First-principles data

amorphous In-Ga-Zn oxide (In:Ga:Zn = 3:1:2), In atom (bonded to 5 O; to 6 O without the defect; 2.45 Å from the defect) at an O vacancy (charge +2; the missing O was bonded to 4 In; nearest metals In at 2.0 Å, In at 2.3 Å, In at 2.4 Å, In at 2.4 Å and Ga at 3.3 Å) by r²SCAN (remark: such values missed their lab check, which had only other elements; a learned potential made the glass; includes a lasting rearrangement of the glass) -> quadrupole coupling C_Q of ¹¹⁵In 178 MHz, field-gradient asymmetry η 0.73